Calculated properties

We ran r2SCAN+rVV10 on KS2Sb (C2/c) and found that its magnetization M is 0.00 μB per atom.